DFT results

formula	space group	system	functional	remark	sheet-normal dilatation [angstrom]
Al	Fm-3m	cleavage along a (111) plane doped with Zr at Al sites, Zr in the uncleaved crystal, Zr areal density 3.63 nm⁻², i.e. 1 per 4 primitive 2D cells, uncharged cell, interlayer spacing 2.30 Å at the cut	r2SCAN	estimated from the stress that remains	0.25